Q: What does optB88-vdW//rev-vdW-DF2 give for CH₃ adsorbed on Al/Sc-terminated Al₃Sc(111) precovered with 2.5 Me-amd per nm² (2.03 nm² cell, Me-amd: N,N'-dimethylacetamidinate) (remark: the same calculation in rev-vdW-DF2 missed its lab check on clean surfaces; the clean surface's cell may differ in width)?
A: The change in adsorption energy from the clean surface (positive if weaker) is 0.15 eV.

Q: What does r²SCAN on HSE06 geometries give for a defect pair of As at a substitutional site and Be at a substitutional site in diamond (C) (spin-1/2 defect with charge 0 in a roughly C_3v configuration)?
A: The net spin on all the As atoms is 0.22 electrons, the net spin on all the Be atoms is 0.12 electrons and the net spin on all the C atoms is 0.67 electrons.